DFT results

In2Se [Pnnm, #58] (at a pressure of 4 GPa) was studied in r2SCAN, where its DOS within ~0.4 eV of E_F equals 0.276 states/eV per atom. HfMoZr4N6 [Pm, #6] (uniaxially strained by -1.2% along [001]) was studied in HSE06, where its DOS within ~0.4 eV of E_F equals 0.251 states/eV per atom. Within PBEsol, BaSrCu3O5 [C2/m, #12] (C2/m atomic arrangement with 80% mixed pairs) is found to have a theoretical band gap of 0.00 eV. BaCaHgAs2 [Cmc2_1, #36] was studied in rev-vdW-DF2 (remark: doubtful: it includes the strain energy of another functional's geometry), where its heat of formation equals -0.96 eV atom⁻¹. Cu3NbS3Se [R3m, #160] was studied in r2SCAN, where its atomic volume equals 21.1 Å³/atom. HfNi2Zn [P4/mmm, #123] was studied in HSEsol, where its atomic volume equals 13.6 Å³/atom. Within r2SCAN, SnC9Si2 [P-4m2] is found to have an atomic volume of 8.7 Å³/atom. Within SevenNet-0 (machine-learned potential), BeCdZn2TeSe3 [Pm, #6] is found to have a heat of formation of -0.59 eV atom⁻¹. PbGe3C [Imm2, #44] was studied in PBEsol, where its heat of formation equals 0.41 eV atom⁻¹. Ru3Ni [P4/mmm, #123] was studied in HSE06, where its DOS within ~0.2 eV of E_F equals 0.886 states/eV per atom and its average band velocity magnitude at E_F equals 5.678 10⁵ m/s. Within HSE06, Cd2Zn3Se5 [I-4m2, #119] is found to have a theoretical E_g (direct) of 1.902 eV. PbCd3S4 [Cm, #8] was studied in PBE0, where its theoretical band gap equals 2.73 eV. FeCo3B4 [Pm, #6] was studied in PBEsol, where its a equals 3.899 Å, its unit cell dimension b equals 3.026 Å, its lattice constant c equals 5.127 Å, its ρ equals 7.572 g/cm3, its average nearest-neighbor distance equals 1.952 Å and its ∠(a, c) of the conventional cell equals 90.24 degrees. Ag2PbSe3 [Cmc2_1, #36] was studied in r2SCAN, where its DOS within ~0.4 eV of E_F equals 0.421 states/eV per atom. ThPb [I41/amd] was studied in PET-OMat-S (machine-learned potential), where its heat of formation equals -0.24 eV atom⁻¹. C8H6N2O2Te4 [P-1] was studied in r2SCAN+D3(BJ), where its longest H bond length in the first coordination shell equals 1.091 Å. Within LAK, Mg3Hg2STe4 [R3m] (+3% uniaxial strain along [1-100]) is found to have a theoretical band gap of 0.68 eV. Within LDA, As2SeTe2 [R-3m, #166] is found to have a heat of formation of -0.07 eV atom⁻¹. BaZn2Si2O7 [Cmcm, #63] was studied in SCAN0, where its onset energy of strong light absorption (abs. coeff. 10/μm) equals 7.702 eV, its reflectance R at λ = 589 nm equals 5.457 %, its index of refraction n for 589 nm light equals 1.610, its 589 nm extinction coefficient equals 0.000, its index of refraction n for 193 nm light equals 1.782 and its 193 nm extinction coefficient equals 0.001. CoAg2Al2 [Imm2, #44] was studied in r2SCAN, where its atomic volume equals 14.8 Å³/atom. CoOF [P4_12_12, #92] (parallel magnetic moments) was studied in LDA, where its theoretical band gap equals 0.00 eV. Within PET-OMat-S (machine-learned potential), Fe6CoNi5 [P2/m, #10] is found to have a bulk modulus B of 164 GPa. AgGe2Te3 [C2/c] (+2% biaxial strain in the (010) plane) was studied in CHGNet 0.3.0 (machine-learned potential), where its energy relative to the unstrained structure equals 1.572 meV atom⁻¹ and its average in-plane stress (tensile positive) equals 0.497 GPa. Within r2SCAN, ScGa2YN4 [Pmm2] is found to have an onset energy of strong light absorption (abs. coeff. 10/μm) of 3.406 eV, a reflectance R at λ = 589 nm of 20.95 %, an index of refraction n for 589 nm light of 2.688, a 589 nm extinction coefficient of 0.000, an index of refraction n for 193 nm light of 2.057 and a 193 nm extinction coefficient of 1.641.